DFT results

* hydrogen interstitial near the interface between orthorhombic HfO₂(100) and amorphous SiO₂, 3.5 Å into the orthorhombic HfO2 from interface 1, bonded to 1 O at charge +1, bonded to 3 Hf at charge -1: HISS (remark: one site in one model; shallow levels aren't counted) lowest-energy charge state with the Fermi level at the valence-band maximum of orthorhombic HfO₂ 1 e, thermodynamically stable charge state at EF = E_CBM of orthorhombic HfO₂ -1 e